Computed values

Crystal; Space group; Case; Functional; Remark; Substitution energy [eV]
NbNiGe; I4/mmm; Ga substituting for Ge, 1 in 10; DFT-HSE06; -; 0.52
Si3 Y1; I4/mmm; Bi_{Y} defect (12-fold site), 1 in 8; DFT (LDA); doubtful: it includes the strain energy of another functional's geometry; 4.70